Relaxed structures from a DFT study of Ta on Ga's site in InGaAs2 (P-4m2)

They can include metastable forms and reference structures, such as a clean host or a free molecule. Learned potentials proposed many of the starting structures, and made any amorphous part.

A periodic cell (As128Ga63In64Ta, charge +2), relaxed in HSE06:
256
Lattice="-16.6389 0 11.8529 16.6389 0 11.8529 0 16.6389 -11.8529" pbc="T T T"
As -0.015 14.546 -10.259
As -2.093 16.624 -7.52
As 2.08 16.63 -7.545
In -0.011 12.471 -5.931
In -4.182 16.636 -5.912
In 8.34 16.636 -5.912
As -0.002 6.24 -4.335
As -4.161 10.398 -4.331
As -0.001 10.398 -4.333
As 4.16 10.398 -4.333
As 0.004 14.55 -4.334
As 4.154 14.55 -4.334
As -8.324 14.561 -4.328
As -4.165 14.554 -4.33
As 8.323 14.554 -4.33
Ga -2.076 6.248 -2.964
Ga -6.24 10.399 -2.963
Ga -2.082 10.405 -2.967
Ga 2.079 10.409 -2.97
Ga 6.241 10.405 -2.968
Ga -6.246 14.557 -2.959
Ga -2.088 14.564 -2.963
Ga 2.079 14.565 -2.958
Ga 6.247 14.564 -2.963
Ga 10.404 14.557 -2.959
As -2.086 8.324 -1.597
As 2.079 8.326 -1.6
As -6.239 12.478 -1.596
As -2.079 12.483 -1.599
As 2.079 12.484 -1.598
As 6.237 12.483 -1.599
As 2.079 16.637 -1.587
In -4.169 4.17 0.004
In 0.007 4.213 -0.037
In 4.151 4.213 -0.037
In -4.165 8.327 -0.002
In -0.004 8.341 -0.015
In 4.162 8.341 -0.015
In 8.323 8.327 -0.002
In -8.316 12.471 -0.002
In -4.159 12.482 -0.003
In -0.001 12.486 -0.004
In 4.16 12.486 -0.004
In 8.318 12.482 -0.003
In -12.488 16.586 -0.037
In -8.312 16.629 0.004
In -4.162 16.637 0.004
In 8.321 16.637 0.004
In 12.47 16.629 0.005
As -4.181 2.08 1.589
As -0.011 2.08 1.618
As 4.169 2.08 1.619
As -8.322 6.241 1.595
As -4.169 6.246 1.595
As 8.327 6.246 1.595
As -0.015 6.252 1.594
As 4.174 6.252 1.594
As -12.478 10.394 1.593
As -8.319 10.396 1.593
As -4.162 10.403 1.593
As -0.003 10.405 1.593
As 4.161 10.405 1.593
As 8.32 10.403 1.593
As 12.477 10.395 1.593
As -12.465 14.546 1.594
As -8.311 14.552 1.595
As -4.158 14.558 1.595
As -0.001 14.559 1.597
As 4.159 14.559 1.597
As 8.317 14.558 1.595
As 12.47 14.552 1.595
Ga 2.079 6.326 2.91
Ga -14.56 14.473 2.91
Ga -6.258 2.08 2.975
Ga -2.167 2.08 3.016
Ta 2.079 2.08 2.963
Ga -10.4 6.239 2.963
Ga -6.248 6.244 2.967
Ga 10.407 6.244 2.967
Ga -2.101 6.26 2.963
Ga 6.26 6.26 2.963
Ga -10.396 10.391 2.959
Ga -6.24 10.399 2.963
Ga -2.085 10.408 2.959
Ga 2.079 10.417 2.951
Ga 6.243 10.408 2.959
Ga 10.399 10.399 2.963
Ga -10.379 14.538 2.963
Ga 14.538 14.538 2.963
Ga -6.232 14.555 2.967
Ga -2.08 14.559 2.963
Ga 2.079 14.561 2.961
Ga 6.239 14.559 2.963
Ga 10.391 14.555 2.967
As -6.246 4.162 4.333
As -2.093 4.174 4.332
As 2.079 4.169 4.308
As 6.252 4.174 4.332
As -10.399 8.317 4.331
As -6.244 8.321 4.333
As -2.087 8.328 4.332
As 2.079 8.34 4.338
As 6.246 8.328 4.332
As 10.402 8.321 4.333
As -14.56 12.459 4.338
As -10.393 12.47 4.332
As -6.236 12.478 4.333
As -2.081 12.481 4.331
As 2.079 12.483 4.332
As 6.24 12.481 4.331
As 10.395 12.478 4.333
As 14.552 12.47 4.332
As -10.387 16.624 4.332
As -6.235 16.637 4.333
As 10.393 16.637 4.333
In -8.327 -0.001 5.93
In -8.327 4.16 5.93
In -4.182 4.163 5.941
In 8.34 4.163 5.941
In 12.486 4.16 5.93
In -12.478 8.321 5.922
In -8.323 8.318 5.929
In -4.168 8.324 5.928
In -0.011 8.328 5.922
In 4.169 8.328 5.922
In 8.327 8.324 5.928
In 12.481 8.319 5.929
In 16.636 8.321 5.922
In -12.47 12.471 5.922
In -8.312 12.475 5.928
In -4.157 12.48 5.929
In -0.002 12.477 5.922
In 4.161 12.477 5.922
In 8.316 12.48 5.929
In 12.471 12.475 5.928
In 0 16.636 5.92
In 4.159 16.636 5.92
In -0.054 0.008 5.963
In 4.212 0.008 5.964
In -0.054 4.152 5.964
In 4.212 4.152 5.964
As -12.478 2.08 7.513
As -8.325 2.08 7.524
As -4.167 2.08 7.526
As 0.001 2.08 7.544
As 4.157 2.08 7.544
As 8.326 2.08 7.526
As 12.483 2.08 7.524
As -12.479 6.24 7.518
As -8.324 6.238 7.525
As -4.165 6.245 7.523
As 0.004 6.249 7.519
As 4.154 6.249 7.519
As 8.323 6.245 7.523
As 12.482 6.238 7.525
As -8.319 10.398 7.522
As -4.161 10.401 7.522
As -0.001 10.4 7.52
As 4.16 10.4 7.52
As 8.32 10.401 7.522
As -4.156 14.561 7.525
As -0.002 14.559 7.518
As 4.16 14.559 7.518
Ga -10.406 2.08 8.884
Ga -6.25 2.08 8.896
Ga -2.1 2.08 8.906
Ga 2.079 2.08 8.918
Ga 6.258 2.08 8.906
Ga 10.408 2.08 8.896
Ga -10.405 6.248 8.889
Ga -6.246 6.242 8.894
Ga -2.088 6.235 8.89
Ga 2.079 6.234 8.895
Ga 6.247 6.235 8.89
Ga 10.404 6.241 8.894
Ga -14.56 6.259 8.873
Ga -6.24 10.399 8.89
Ga -2.082 10.394 8.886
Ga 2.079 10.39 8.883
Ga 6.241 10.394 8.885
Ga 2.079 14.54 8.873
Ga -2.076 14.551 8.889
Ga 6.234 14.551 8.889
As -14.56 4.158 10.235
As -10.391 0.005 10.261
As -6.239 -0.001 10.259
As -2.081 -0.001 10.261
As 6.239 -0.001 10.261
As 10.398 -0.001 10.259
As -10.391 4.155 10.261
As -6.239 4.16 10.259
As -2.081 4.161 10.261
As 2.079 4.162 10.266
As 6.239 4.161 10.261
As 10.398 4.16 10.259
As 14.549 4.155 10.26
As -10.395 8.324 10.256
As -6.239 8.32 10.257
As -2.079 8.316 10.254
As 2.079 8.315 10.255
As 6.237 8.316 10.254
As 10.397 8.32 10.257
As -6.242 12.478 10.257
As -2.086 12.475 10.256
As 2.079 12.473 10.253
As 6.244 12.475 10.256
In -0.001 8.313 11.849
In 4.16 8.312 11.849
In -0.004 12.458 11.838
In 4.162 12.458 11.838
In 0.007 16.586 11.816
In -0.004 0 11.86
In 4.162 0 11.86
In -8.312 4.17 11.857
In -4.163 4.161 11.857
In -0.004 4.16 11.86
In 4.162 4.16 11.86
In 8.321 4.161 11.857
In -4.159 8.316 11.85
In 8.318 8.316 11.85
In -4.165 12.471 11.851
As -8.299 2.08 13.441
As -4.156 2.08 13.447
As -0.001 2.08 13.45
As 4.159 2.08 13.45
As 8.315 2.08 13.447
As -4.158 6.241 13.448
As -0.001 6.24 13.45
As 4.159 6.24 13.45
As -0.003 10.394 13.446
Ga -6.223 2.08 14.828
Ga -2.079 2.08 14.818
Ga 2.079 2.08 14.816
Ga 6.237 2.08 14.818
Ga -2.08 6.239 14.816
Ga 2.079 6.238 14.814
Ga -2.085 10.391 14.812
Ga 2.079 10.382 14.804
Ga -10.313 2.08 14.87
As -2.081 0 16.183
As 2.079 0 16.182
As 6.239 0 16.183
As -6.235 4.162 16.186
As -2.081 4.16 16.183
As 2.079 4.16 16.182
As 6.239 4.16 16.183
As -2.082 8.317 16.184
As 2.079 8.316 16.185
In -4.153 -0.001 17.783
In -0.001 4.163 17.772
In 4.159 4.163 17.772
As -0.002 2.08 19.366
Ga -2.075 2.08 20.737
Ga 2.079 2.08 20.714
As -2.09 0.005 22.114
As 2.079 0.002 22.088

A periodic cell (As128Ga63In64Ta, charge +1, net moment 1 μB), relaxed in HSE06:
256
Lattice="-16.6389 0 11.8529 16.6389 0 11.8529 0 16.6389 -11.8529" pbc="T T T"
As -0.01 14.545 -10.26
As -2.095 16.63 -7.519
As 2.079 16.59 -7.546
In -0.006 12.469 -5.933
In -4.175 16.635 -5.916
As -0.001 6.238 -4.329
As -4.162 10.399 -4.332
As -0.001 10.397 -4.332
As 4.16 10.397 -4.332
As -8.323 14.56 -4.327
As -4.165 14.554 -4.33
As 0.001 14.551 -4.338
As 4.157 14.551 -4.338
As 8.324 14.554 -4.33
Ga -2.078 6.245 -2.96
Ga 2.079 6.247 -2.966
Ga -6.24 10.4 -2.963
Ga -2.083 10.403 -2.967
Ga 2.079 10.404 -2.968
Ga -10.402 14.555 -2.96
Ga -6.244 14.557 -2.959
Ga -2.085 14.561 -2.966
Ga 2.079 14.563 -2.966
Ga 6.244 14.561 -2.966
Ga 10.402 14.557 -2.959
As -2.085 8.324 -1.597
As 2.079 8.324 -1.597
As -6.24 12.478 -1.594
As -2.08 12.482 -1.599
As 2.079 12.483 -1.6
As 6.238 12.483 -1.599
In -4.17 4.165 0.006
In 0 4.19 -0.015
In 4.159 4.19 -0.014
In -4.163 8.325 0
In -0.004 8.334 -0.01
In 4.163 8.334 -0.01
In 8.321 8.325 0
In -8.318 12.475 0
In -4.159 12.482 -0.002
In -0.001 12.486 -0.004
In 4.159 12.486 -0.005
In 8.318 12.482 -0.002
In 12.476 12.475 0
In -12.48 16.609 -0.015
In -8.31 16.634 0.006
In 12.468 16.634 0.006
As -4.194 2.08 1.595
As -0.051 2.08 1.619
As 4.209 2.08 1.62
As -8.324 6.239 1.594
As -4.167 6.244 1.596
As 8.326 6.245 1.596
As -0.01 6.254 1.593
As 4.168 6.254 1.593
As -12.479 10.393 1.592
As -8.32 10.396 1.594
As -4.161 10.403 1.594
As -0.002 10.407 1.592
As 4.16 10.407 1.592
As 8.319 10.403 1.594
As 12.478 10.396 1.594
As -12.47 14.545 1.593
As -8.313 14.555 1.596
As -4.157 14.56 1.594
As 0 14.561 1.594
As 4.158 14.561 1.594
As 8.315 14.56 1.594
As 12.472 14.555 1.596
Ga 2.079 6.31 2.937
Ga -14.56 14.489 2.937
Ga -2.151 2.08 2.989
Ta 2.079 2.08 2.963
Ga -6.247 6.241 2.966
Ga 10.406 6.241 2.966
Ga -2.092 6.252 2.963
Ga 6.251 6.252 2.963
Ga -10.399 10.392 2.961
Ga -6.24 10.4 2.963
Ga -2.082 10.407 2.961
Ga 2.079 10.424 2.955
Ga 6.24 10.407 2.96
Ga 10.399 10.4 2.963
Ga -10.388 14.547 2.963
Ga 14.547 14.547 2.963
Ga -6.233 14.558 2.966
Ga -2.079 14.561 2.963
Ga 2.079 14.566 2.962
Ga 6.237 14.561 2.963
Ga 10.391 14.558 2.966
As -6.247 4.161 4.334
As -2.095 4.169 4.333
As 2.079 4.21 4.307
As 6.253 4.169 4.334
As -10.4 8.316 4.332
As -6.244 8.32 4.332
As -2.085 8.327 4.33
As 6.244 8.327 4.33
As 10.402 8.32 4.332
As 2.079 8.353 4.332
As -14.56 12.446 4.332
As -10.395 12.472 4.33
As -6.237 12.479 4.332
As -2.08 12.483 4.332
As 2.079 12.491 4.333
As 6.238 12.483 4.332
As 10.395 12.479 4.332
As 14.554 12.472 4.33
As -10.386 16.63 4.334
In -8.326 0 5.931
In -0.031 0.001 5.941
In 4.189 0.001 5.941
In -12.48 4.161 5.926
In -8.326 4.16 5.931
In -4.175 4.164 5.937
In -0.031 4.16 5.941
In 4.189 4.16 5.941
In 8.333 4.164 5.937
In 12.485 4.16 5.931
In -12.479 8.317 5.926
In -8.322 8.318 5.928
In -4.165 8.322 5.926
In -0.006 8.33 5.92
In 4.164 8.33 5.92
In 8.324 8.322 5.926
In 12.481 8.318 5.928
In 16.638 8.317 5.926
In -12.475 12.469 5.92
In -8.315 12.477 5.926
In -4.158 12.481 5.928
In -0.001 12.482 5.926
In 4.16 12.482 5.926
In 8.316 12.481 5.928
In 12.474 12.477 5.926
In -8.306 16.635 5.936
As -12.479 2.08 7.522
As -8.324 2.08 7.526
As -4.165 2.08 7.523
As 0.004 2.08 7.524
As 4.155 2.08 7.524
As 8.323 2.08 7.523
As 12.482 2.08 7.526
As -12.48 6.238 7.524
As -8.323 6.239 7.525
As -4.165 6.245 7.523
As 0.001 6.249 7.515
As 4.157 6.249 7.515
As 8.324 6.245 7.523
As 12.482 6.239 7.525
As -8.319 10.399 7.521
As -4.162 10.4 7.52
As -0.001 10.402 7.521
As 4.16 10.402 7.521
As 8.32 10.4 7.521
As -4.157 14.56 7.525
As -0.001 14.561 7.524
As 4.159 14.561 7.524
Ga -10.403 2.08 8.892
Ga -6.245 2.08 8.894
Ga -2.088 2.08 8.892
Ga 2.079 2.08 8.899
Ga 6.246 2.08 8.892
Ga 10.403 2.08 8.894
Ga 14.562 2.08 8.892
Ga -10.402 6.245 8.892
Ga -6.244 6.242 8.894
Ga -2.085 6.238 8.887
Ga 2.079 6.237 8.887
Ga 6.244 6.238 8.887
Ga 10.402 6.242 8.894
Ga -10.397 10.403 8.886
Ga -6.24 10.4 8.89
Ga -2.083 10.396 8.886
Ga 2.079 10.395 8.885
Ga 6.241 10.396 8.886
Ga -2.078 14.555 8.892
Ga 2.079 14.552 8.887
As -10.391 0.002 10.264
As -6.238 -0.001 10.258
As -2.079 0 10.255
As 2.079 -0.001 10.257
As 6.237 0 10.255
As 10.396 -0.001 10.258
As -14.56 4.156 10.255
As -10.391 4.158 10.264
As -6.238 4.161 10.258
As -2.079 4.16 10.255
As 2.079 4.161 10.257
As 6.237 4.16 10.255
As 10.396 4.161 10.258
As 14.55 4.158 10.264
As -10.395 8.325 10.256
As -6.24 8.321 10.259
As -2.08 8.317 10.254
As 2.079 8.316 10.253
As 6.238 8.317 10.254
As 10.398 8.321 10.259
As -6.241 12.478 10.259
As -2.085 12.475 10.256
As 2.079 12.475 10.256
As 6.244 12.475 10.256
In -0.001 8.313 11.848
In 4.159 8.313 11.848
In -0.004 12.465 11.843
In 4.163 12.465 11.843
In -0.001 16.609 11.838
In -4.158 0 11.853
In -0.001 0.001 11.853
In 4.16 0.001 11.853
In 8.316 0 11.853
In -8.31 4.165 11.859
In -4.158 4.161 11.853
In -0.001 4.159 11.853
In 4.16 4.159 11.853
In 8.316 4.161 11.853
In -4.159 8.317 11.851
In 8.318 8.317 11.851
As -8.287 2.08 13.448
As -4.149 2.08 13.446
As 0.002 2.08 13.447
As 4.156 2.08 13.447
As 8.307 2.08 13.446
As -4.157 6.239 13.447
As 0 6.238 13.447
As 4.158 6.238 13.447
As -0.002 10.392 13.445
Ga -10.329 2.08 14.843
Ga -6.216 2.08 14.824
Ga -2.073 2.08 14.817
Ga 2.079 2.08 14.816
Ga 6.232 2.08 14.817
Ga 10.375 2.08 14.824
Ga -2.079 6.238 14.816
Ga 2.079 6.233 14.815
Ga 6.237 6.238 14.816
Ga -2.082 10.392 14.813
Ga 2.079 10.376 14.808
As -6.233 -0.001 16.187
As -2.079 0.001 16.185
As 2.079 0.003 16.185
As 6.237 0.001 16.185
As 10.392 -0.001 16.187
As -6.233 4.161 16.187
As -2.079 4.159 16.185
As 2.079 4.157 16.185
As 6.237 4.159 16.185
As -2.08 8.316 16.185
As 2.079 8.308 16.186
In -4.154 0 17.784
In 0 0 17.779
In 4.159 0 17.779
In 0 4.161 17.779
As -0.001 2.08 19.375
Ga 2.079 2.08 20.733
As -2.089 0.002 22.117
As 2.079 0.005 22.108

A periodic cell (As128Ga63In64Ta, charge +2), relaxed in DD-r2SCAN (8% exact exchange):
256
Lattice="-16.578 0 11.8196 16.578 0 11.8196 0 16.578 -11.8196" pbc="T T T"
As -0.014 14.493 -10.226
As -2.085 16.564 -7.503
As 2.072 16.565 -7.523
In -0.01 12.424 -5.914
In -4.166 16.575 -5.895
In 8.309 16.575 -5.896
As -0.001 6.217 -4.318
As -4.146 10.359 -4.315
As -0.001 10.359 -4.316
As 4.145 10.359 -4.316
As -8.293 14.507 -4.312
As -4.149 14.5 -4.314
As 0.004 14.494 -4.317
As 4.14 14.494 -4.317
As 8.293 14.5 -4.314
Ga -2.068 6.225 -2.956
Ga 2.072 6.234 -2.97
Ga -6.217 10.361 -2.955
Ga -2.075 10.367 -2.958
Ga 2.072 10.37 -2.961
Ga 6.218 10.367 -2.959
Ga -6.223 14.504 -2.951
Ga -2.081 14.51 -2.953
Ga 6.225 14.51 -2.953
Ga 10.366 14.504 -2.951
Ga 2.072 14.511 -2.948
As -2.078 8.293 -1.596
As 2.072 8.295 -1.599
As -6.215 12.432 -1.595
As -2.071 12.437 -1.597
As 2.072 12.437 -1.596
As 6.215 12.437 -1.598
As 2.072 16.576 -1.586
In -4.155 4.154 0.005
In 0.004 4.196 -0.037
In 4.14 4.196 -0.037
In -4.149 8.297 -0.001
In -0.003 8.31 -0.014
In 4.147 8.31 -0.014
In 8.293 8.297 -0.001
In -8.285 12.426 -0.001
In -4.144 12.436 -0.002
In -0.001 12.44 -0.003
In 4.145 12.44 -0.003
In 8.288 12.436 -0.002
In -12.438 16.526 -0.037
In -8.28 16.568 0.004
In -4.146 16.576 0.004
In 8.29 16.576 0.004
In 12.423 16.568 0.005
As -4.167 2.072 1.588
As -0.014 2.072 1.613
As 4.157 2.072 1.613
As -8.291 6.218 1.595
As -4.153 6.223 1.594
As -0.014 6.229 1.594
As 4.158 6.229 1.594
As 8.297 6.223 1.594
As -12.432 10.356 1.593
As -8.288 10.357 1.593
As -4.146 10.365 1.593
As -0.003 10.366 1.593
As 4.146 10.366 1.593
As 8.29 10.365 1.593
As 12.432 10.357 1.593
As -12.42 14.493 1.594
As -8.281 14.499 1.594
As -4.143 14.505 1.595
As -0.001 14.505 1.596
As 4.144 14.505 1.596
As 8.287 14.505 1.595
As 12.425 14.499 1.594
Ga 2.072 6.302 2.906
Ga 2.072 10.379 2.943
Ga -14.506 14.42 2.906
Ga -6.235 2.072 2.967
Ga -2.158 2.072 3.005
Ta 2.072 2.072 2.955
Ga -10.362 6.216 2.955
Ga -6.225 6.221 2.959
Ga -2.093 6.237 2.955
Ga 6.236 6.237 2.955
Ga 10.369 6.221 2.959
Ga -10.357 10.353 2.951
Ga -6.217 10.361 2.955
Ga -2.077 10.369 2.951
Ga 6.221 10.369 2.951
Ga 10.361 10.361 2.955
Ga -10.342 14.486 2.955
Ga -6.209 14.501 2.959
Ga -2.072 14.506 2.955
Ga 2.072 14.508 2.953
Ga 6.216 14.506 2.955
Ga 10.353 14.501 2.959
Ga 14.485 14.485 2.955
As -6.223 4.146 4.317
As -2.085 4.158 4.316
As 2.072 4.158 4.297
As 6.229 4.158 4.316
As -10.361 8.287 4.316
As -6.221 8.29 4.317
As -2.079 8.297 4.316
As 2.072 8.31 4.322
As 6.223 8.297 4.316
As 10.365 8.29 4.317
As -14.506 12.412 4.322
As -10.355 12.425 4.316
As -6.213 12.432 4.317
As -2.074 12.435 4.316
As 2.072 12.438 4.316
As 6.217 12.435 4.316
As 10.357 12.432 4.317
As 14.499 12.425 4.316
As -10.349 16.564 4.316
As -6.212 16.576 4.317
As 10.355 16.576 4.317
In -8.296 -0.001 5.913
In -0.052 0.004 5.947
In 4.196 0.004 5.947
In -8.296 4.145 5.913
In -4.166 4.147 5.924
In -0.052 4.14 5.948
In 4.196 4.14 5.948
In 8.309 4.147 5.924
In 12.44 4.145 5.913
In -12.432 8.29 5.906
In -8.292 8.288 5.912
In -4.153 8.293 5.912
In -0.01 8.299 5.906
In 4.154 8.299 5.906
In 8.296 8.293 5.912
In 12.436 8.288 5.912
In 16.576 8.29 5.906
In -12.424 12.424 5.906
In -8.282 12.429 5.912
In -4.142 12.434 5.912
In -0.002 12.432 5.906
In 4.146 12.432 5.906
In 8.286 12.434 5.912
In 12.425 12.429 5.912
In 0 16.575 5.903
In 4.144 16.575 5.903
As -12.432 2.072 7.496
As -8.293 2.072 7.507
As -4.151 2.072 7.509
As 0.002 2.072 7.525
As 4.142 2.072 7.525
As 8.295 2.072 7.509
As 12.437 2.072 7.507
As -12.433 6.217 7.501
As -8.293 6.215 7.508
As -4.149 6.222 7.506
As 0.004 6.228 7.503
As 4.14 6.228 7.503
As 8.293 6.222 7.506
As 12.437 6.215 7.508
As -8.288 10.359 7.505
As -4.146 10.363 7.505
As -0.001 10.363 7.504
As 4.145 10.363 7.504
As 8.29 10.363 7.505
As -4.141 14.507 7.508
As -0.001 14.506 7.501
As 4.145 14.505 7.501
Ga 2.072 14.488 8.849
Ga -10.367 2.072 8.858
Ga -6.226 2.072 8.871
Ga -2.09 2.072 8.88
Ga 2.072 2.072 8.892
Ga 6.234 2.072 8.881
Ga 10.369 2.072 8.871
Ga -10.366 6.225 8.864
Ga -6.223 6.219 8.869
Ga -2.081 6.212 8.866
Ga 2.072 6.211 8.871
Ga 6.225 6.212 8.866
Ga 10.367 6.219 8.869
Ga -6.217 10.361 8.865
Ga -2.075 10.355 8.861
Ga 2.072 10.353 8.859
Ga 6.218 10.355 8.861
Ga -2.068 14.497 8.864
Ga 6.212 14.497 8.864
As -10.351 0.004 10.227
As -6.215 -0.001 10.226
As -2.073 -0.001 10.229
As 6.216 -0.001 10.229
As 10.359 -0.001 10.226
As -14.506 4.142 10.205
As -10.35 4.14 10.227
As -6.215 4.145 10.226
As -2.073 4.145 10.229
As 2.072 4.146 10.234
As 6.216 4.145 10.229
As 10.359 4.145 10.226
As 14.494 4.14 10.227
As -10.356 8.293 10.224
As -6.215 8.29 10.225
As -2.071 8.285 10.222
As 2.072 8.285 10.223
As 6.215 8.285 10.222
As 10.359 8.29 10.225
As -6.219 12.432 10.225
As -2.078 12.429 10.224
As 2.072 12.427 10.221
As 6.221 12.429 10.224
In -0.003 0 11.827
In 4.147 0 11.827
In -4.146 4.146 11.824
In -0.003 4.144 11.827
In 4.147 4.144 11.827
In 8.29 4.146 11.824
In -8.28 4.154 11.824
In -4.144 8.286 11.818
In -0.001 8.282 11.817
In 4.145 8.282 11.817
In 8.288 8.286 11.818
In -4.149 12.426 11.818
In -0.003 12.413 11.806
In 4.147 12.413 11.806
In 0.004 16.526 11.782
As -8.268 2.072 13.408
As -4.141 2.072 13.413
As 0 2.072 13.416
As 4.144 2.072 13.416
As 8.284 2.072 13.413
As -4.143 6.218 13.414
As -0.001 6.217 13.416
As 4.144 6.217 13.416
As -0.003 10.356 13.413
Ga -10.276 2.072 14.824
Ga -6.199 2.072 14.787
Ga -2.07 2.072 14.777
Ga 2.072 2.072 14.775
Ga 6.214 2.072 14.777
Ga -2.072 6.216 14.775
Ga 2.072 6.214 14.772
Ga 2.072 10.343 14.763
Ga -2.077 10.353 14.771
As -2.073 0 16.134
As 2.072 0 16.133
As 6.217 0 16.134
As -6.212 4.147 16.137
As -2.073 4.145 16.134
As 2.072 4.144 16.133
As 6.217 4.145 16.134
As -2.074 8.287 16.135
As 2.072 8.285 16.136
In -4.138 -0.001 17.733
In 0 4.147 17.723
In 4.144 4.147 17.723
As -0.002 2.072 19.316
Ga -2.067 2.072 20.678
Ga 2.072 2.072 20.658
As -2.084 0.004 22.047
As 2.072 0.002 22.024
